Computed values

FeWS₃Se (P3m1), at 0.5 GPa; LDA; electronic density of states near the Fermi level (within about 0.2 eV): 0.529 states/eV per atom; electron spin polarization in an energy window around E_F: -40.37 %; largest atomic spin magnetic moment: 1.443 Bohr magnetons
Ruddlesden-Popper Sr₂MoO₄; vdW-DF; electronic density of states near the Fermi level (within about 0.2 eV): 0.353 states/eV per atom
tetragonal Ba-122; r²SCAN+SOC; electronic density of states near the Fermi level (within about 0.2 eV): 0.586 states/eV per atom
Li₂CuAs (Fm3̄m); PBEsol; electronic density of states near the Fermi level (within about 0.2 eV): 0.292 states/eV per atom; Fermi-surface average of v_F: 6.015 10⁵ m/s